LDA gives Bi2Sb2Te5Se (space group Pm) (remark: doubtful: it includes the strain energy of another functional's geometry) an energy of mixing ΔE_mix (reference states: BiSbTe3 and BiSbSe3, both in space group R3m) of 7.486 meV/atom.